tetragonal GeVW [I4mm] by DFT (PBEsol) -> C13 162.3 GPa, C33 386.6 GPa, C44 75.98 GPa, Drude plasma energy ħω_p averaged over directions 5.166 eV, Drude plasma frequency for light polarized in the basal plane 4.503 eV, intraband plasma energy for polarisation parallel to the c axis 6.286 eV
Lu [P63/mmc] by AM05 (remark: without LO-TO splitting) -> highest Γ-point phonon frequency 124 1/cm